Computed values

Formula  Space group  Method  Result
Mo5P4  I4/m  r2SCAN  atomic volume 15.6 Å³/atom
ZnGe2F6  C2/c  r2SCAN  formation energy relative to the convex hull 111 meV per atom; atomization energy per atom 3.86 eV atom⁻¹; D_calc 4.04 g/cc
La2Rh3Sn5  Ibam  r2SCAN  largest sphere-integrated spin magnetisation 0.24 Bohr magnetons
Y2Au4Zn3Al  P-4m2  r2SCAN  bandwidth of hyperbolic dispersion 0.00 eV; average interband contribution to Im(ε) in the 800–2500 nm range 51
MnGa2TeS3  P1  HSE06  calculated bandgap energy 2.93 eV
Ba2Sr3Sn4  P21/c  r2SCAN  electric field gradient V_zz at Ba 7.51 ×10²¹ V/m²; EFG asymmetry parameter η at the Ba site 0.61; modulus of the barium nuclear quadrupole coupling e²Qq/h 42.8 MHz; frequency of the uppermost Ba NQR line 22.7 MHz
NbNi2P2  P-3m1  r2SCAN  distance between the nearest nickel and phosphorus atoms 2.17 Å; distance between the nearest niobium and phosphorus atoms 2.60 Å
MgRh3Ge7  R-3c  r2SCAN  Rh 4d contribution to N(E_F) in states per eV per Rh atom 0.18; Ge 4s contribution to N(E_F) in states per eV per Ge atom 0.040; Ge 4p contribution to N(E_F) in states per eV per Ge atom 0.20
C14H12ClNO2  P-1  r²SCAN+rVV10  electron effective mass at 4° from the a axis 5.1 m₀; effective mass of electrons (6° from the normal to the a–c plane) 38 m₀
Ni2AuAl  P4/mmm  r2SCAN  formation energy per atom -0.32 eV atom⁻¹
Na2ErPuO6  R-3  r2SCAN  atomic volume 13.5 Å³/atom
ZrTi2CuN  P4/mmm  r2SCAN  mean net atomic charge of Zr from Bader analysis 1.44 e; mean net atomic charge of Ti from Bader analysis 1.17 e; mean net atomic charge of Cu from Bader analysis -1.68 e; mean net atomic charge of N from Bader analysis -2.10 e